## 4H-silicon carbide, Fe-on-Si substitution, at the 2b Wyckoff position with 4 C nearest neighbours, average distance 1.89 Å
r²SCAN results
distance from the Fe atom to its nearest neighbour, C (charge +2): 1.88 Å
displacement of the Fe atom from the lattice site (charge +2): 0.01 Å
distance from the Fe atom to its nearest neighbour, C (charge -1): 2.00 Å
displacement of the Fe atom from the lattice site (charge -1): 0.00 Å
distance from the Fe atom to its nearest neighbour, C (charge -2): 2.02 Å
displacement of the Fe atom from the lattice site (charge -2): 0.02 Å